First-principles data

Task: estimate the DFT (r2SCAN) result for Ca2AuGa (Fm-3m, #225).
Answer: density of states within about 0.2 eV of the Fermi level 0.546 states/eV per atom and mean Fermi velocity 8.227 10⁵ m/s